Calculated properties

crystal	case	functional	remark	change in adsorption energy from the clean surface (positive if weaker) [eV]
Mo(C₆H₆)(CO)₃ adsorbed on Mo(110) already carrying 9.1 O adatoms per square nanometre	1.75 nm² surface supercell	r²SCAN+rVV10//rev-vdW-DF2	the same calculation in rev-vdW-DF2 missed its lab check on clean surfaces; it may split as it lands	0.86
CH3CHI adsorbed on Ru(0001) precovered with 1.3 PhEt per nm²	1.59 nm² cell, PhEt: ethylbenzene	r²SCAN+rVV10//rev-vdW-DF2	the same calculation in rev-vdW-DF2 missed its lab check on clean surfaces; an adsorbed state may be short-lived; the clean surface's cell may differ in width	0.12